## ordered IrGa₀.₇₅Al₀.₂₅ (Im-3m)
r²SCAN results
net magnetization: 0.00 μB/atom